Computed values

DFT-PBEsol predicts that WRuAl (I4mm, No. 107) has a ΘD (elastic) of 447.9 K. DFT-PBEsol predicts that CsRhTe2 (R-3m, No. 166) has a ΘD (elastic) of 202.2 K. DFT-PBEsol gives Sc2AsSe (P4/mmm, No. 123) a ΘD (elastic) of 413.4 K. DFT-PBEsol predicts that LuZn3InO6 (R3m, No. 160) has a ΘD (elastic) of 366.7 K. DFT-PBEsol predicts that AgPdP (F-43m) has a ΘD (elastic) of 275.7 K. DFT-PBEsol predicts that Ga3AlPBi3 (Pmm2) has a ΘD (elastic) of 209.1 K. DFT-HSE06 predicts that Ti2ZnGa (I4/mmm, No. 139) has a ΘD (elastic) of 387.5 K. DFT-r2SCAN predicts that Sr2Pd3 (Immm, No. 71) has a ΘD (elastic) of 220.4 K. DFT-PBEsol gives LaGa6AlN8 (P-42m, No. 111) a ΘD (elastic) of 467.2 K. DFT-PBEsol gives Ga5AlAs4Sb2 (Pmm2, No. 25) a ΘD (elastic) of 305.6 K. DFT-PBEsol predicts that MoSiN2 (P3m1) has a ΘD (elastic) of 676.6 K. DFT-PBEsol gives ZrAuZn2 (P4/mmm) a ΘD (elastic) of 260.7 K. SevenNet-l3i5 (machine-learned potential) predicts that MgZnY4Sc2N2 (I4/mmm, No. 139) has a ΘD (elastic) of 359.5 K. DFT-PBEsol predicts that IrNi2Ag (R-3m, No. 166) has a ΘD (elastic) of 375.4 K. DFT-PBEsol predicts that SrPdH2 (R-3m, No. 166) has a ΘD (elastic) of 204.9 K. DFT-PBEsol predicts that TaVN2 (Pmm2) has a ΘD (elastic) of 736.9 K.